According to HSE, a ruthenium-on-hafnium substitution (Ru_Hf) in monoclinic hafnia in P2_1/c, no. 14 (most stable geometry for each charge state) (remark: the supercell may bias an open shell's anisotropy; not checked against measurements) has a defect level E(+1/0) − E_v, hydrostatic strain with ΔV/V₀ = -1.5% of 1.790 eV, a defect level E(+1/0) − E_v, hydrostatic strain with ΔV/V₀ = +1.5% of 1.789 eV, an ε(+1/0) − E_VBM at -2% biaxial (001) strain of 1.927 eV, an ε(+1/0) − E_VBM at +2% biaxial (001) strain of 1.716 eV, a (+1/0) charge transition level above the VBM at -1% strain under uniaxial stress along [100] of 1.814 eV and a (+1/0) charge transition level above the VBM at +1% strain under uniaxial stress along [100] of 1.743 eV.
According to PBEsol on HSE06 geometries, a missing gallium atom (v_Ga) in wurtzite gallium nitride (charge -1, spin 1, about Cs symmetry, nucleus: Ga with 4 N at 1.92 to 1.95 Å, 1.93 Å from the atom with the most spin, mean of 2 alike) (remark: the sign means little, as η is near 1) has a ⁶⁹Ga quadrupole coupling constant of -10.2 MHz.
At the PBEsol on r2SCAN geometries level, Ni in solid solution in Nb2N (diniobium nitride) in P-31m, no. 162 (rich limits from the elemental reference phases or the onset of spontaneous vacancy formation, neglecting secondary compound phases) (remark: not checked against measurements) shows a Q_int (equilibrium, Nb-rich, from the most stable site) of 2.24 eV and a Q_int (equilibrium, N-rich, from the most stable site) of 3.83 eV.
At the ωB97M-V//ωB97X-D3(BJ) level, ion-pair production in the gas phase (e + FeH2(CO) → CO⁺ + FeH2⁻ + e) (remark: not checked against measurements; a ground state's spin is unsure) shows a 0 K thermochemical threshold energy of 13.49 eV.